Simulation summary

compound & case & method & d$_{min}$(O–Ru), adsorbate O to surface Ru [angstrom] \\
\hline
atomic O adsorbed on Ru(0001) precovered with 1.9 Me-amd per nm² & 1.59 nm² cell, Me-amd: N,N'-dimethylacetamidinate & rev-vdW-DF2 & 1.99 \\